Computed values

HSE06 on r²SCAN+rVV10 geometries run on anatase cell of 16 TiO2 units with 1 Dy and 1 Ta occupying Ti positions, lowest arrangement found, stress-free (remark: the same calculation in r2SCAN+rVV10 missed its lab check; the rutile cell can't hold a distortion that may lower it; the frozen 4f shell biases this method; these methods wrongly put other TiO2 phases below rutile) finished: energy relative to rutile = -85.6 meV per formula unit
DFT-LDA run on α-PbO2-type TiO2 with 4 Mg for Ti and 8 Sb for Ti in 12 formula units, lowest arrangement found, stress-free (remark: the same calculation in r2SCAN+rVV10 missed its lab check; these methods wrongly put other TiO2 phases below rutile; the α-PbO2-type cell's phonons weren't tested) finished: energy relative to rutile = 166.1 meV per formula unit
GGA-PBEsol run on anatase cell of 16 TiO2 units with 1 B and 1 Ta occupying Ti positions, lowest arrangement found, stress-free (remark: the same calculation in r2SCAN+rVV10 missed its lab check; the rutile cell can't hold a distortion that may lower it; these methods wrongly put other TiO2 phases below rutile) finished: energy relative to rutile = -37.7 meV per formula unit
HSE06 on r²SCAN+rVV10 geometries run on TiO2 in the brookite structure with substitution of 1 Ce for Ti per 16 f.u., stress-free (remark: the same calculation in r2SCAN+rVV10 missed its lab check; the rutile cell can't hold a distortion that may lower it; these methods wrongly put other TiO2 phases below rutile; the brookite cell's phonons weren't tested) finished: energy relative to rutile = -54.3 meV per formula unit
GGA-PBEsol run on anatase-type TiO2 containing 1 interstitial Li and 1 Ti-site Y for every 16 formula units, lowest arrangement found, stress-free (remark: the same calculation in r2SCAN+rVV10 missed its lab check; the rutile cell can't hold a distortion that may lower it; these methods wrongly put other TiO2 phases below rutile) finished: energy relative to rutile = -70.3 meV per formula unit
DFT-LDA run on anatase TiO2 with 2 Al for Ti and 1 Mo for Ti in 16 formula units, lowest arrangement found, stress-free (remark: the same calculation in r2SCAN+rVV10 missed its lab check; these methods wrongly put other TiO2 phases below rutile) finished: energy relative to rutile = 2.7 meV per formula unit
DFT-LDA run on anatase cell of 12 TiO2 units with 2 Zn and 4 Sb occupying Ti positions, lowest arrangement found, stress-free (remark: the same calculation in r2SCAN+rVV10 missed its lab check; these methods wrongly put other TiO2 phases below rutile) finished: energy relative to rutile = 103.9 meV per formula unit
DFT-LDA run on anatase TiO2 with 1 In for Ti and 1 interstitial Li in 16 formula units, lowest arrangement found, stress-free (remark: the same calculation in r2SCAN+rVV10 missed its lab check; the rutile cell can't hold a distortion that may lower it; these methods wrongly put other TiO2 phases below rutile) finished: energy relative to rutile = -31.2 meV per formula unit
DFT-LDA run on α-PbO2-type TiO2 supercell of 16 formula units with 1 Ti replaced by In and another 1 by P, lowest arrangement found, stress-free (remark: the same calculation in r2SCAN+rVV10 missed its lab check; these methods wrongly put other TiO2 phases below rutile; the α-PbO2-type cell's phonons weren't tested) finished: energy relative to rutile = -18.0 meV per formula unit
HSE06 on r²SCAN+rVV10 geometries run on anatase cell of 16 TiO2 units with 1 In and 1 Sb occupying Ti positions, lowest arrangement found, stress-free (remark: the same calculation in r2SCAN+rVV10 missed its lab check; the rutile cell can't hold a distortion that may lower it; these methods wrongly put other TiO2 phases below rutile) finished: energy relative to rutile = -55.7 meV per formula unit
DFT-LDA run on anatase cell of 16 TiO2 units with Zn occupying 1 of the Ti sites and 1 of the interstitial sites, lowest arrangement found, stress-free (remark: the same calculation in r2SCAN+rVV10 missed its lab check; the rutile cell can't hold a distortion that may lower it; these methods wrongly put other TiO2 phases below rutile) finished: energy relative to rutile = -15.1 meV per formula unit